Simulation summary

MgB2GeN4 in I-42m, +1.2% uniaxial strain along [100]
functional: evGW0@r²SCAN
computed bandgap energy: 4.63 eV

intermetallic Au3AgZn4 in R-3m
functional: HSE06
DOS near E_F (about ±0.2 eV): 0.216 states/eV per atom